Computed values

trigonal Sn3S4Se2 (P3m1), biaxially strained by +3.6% in the (0001) plane, cell otherwise fixed by HSE06@PBE → calculated band gap 1.42 eV
tetragonal FeCoGa2 (P4/mmm), uniaxial [110] strain of -3.6% by WC → density of states within about 0.2 eV of the Fermi level 0.736 states/eV per atom, mean Fermi velocity 2.685 10⁵ m/s, spin polarisation near the Fermi level -49.88 %, largest spin moment on one atom 0.476 μB
MoSSe, ultrathin sheet, biaxially strained in plane by -2% by PET-OMAD-S (machine-learned potential) → lowest optical phonon at the zone centre (negative if imaginary) 203.8 cm⁻¹
orthorhombic VNbO4 (Pbcn) by SevenNet-0 (machine-learned potential) → volume 11.3 Å³/atom
monoclinic YSc2AlN4 (C2/m), (100) biaxial strain, ε = +2% by DFT (LDA) → calculated band gap 0.33 eV
tetragonal PtNi2 (I4/mmm), uniaxial [110] strain of +1.6% by DFT-PBEsol → net magnetic moment 0.55 μB/atom
NaHZr2O5 (Cm) by DFT-PBE → mean electron effective mass 1.30 m_e
Al2InGaO6 (P-6m2), at 6 GPa by mBJ → hole mass (harmonic mean over directions) 1.874 m_e